{"compound": "TiMoAl4", "space_group": "P2/c", "method": "BLYP", "enthalpy of formation [eV/atom]": -0.25}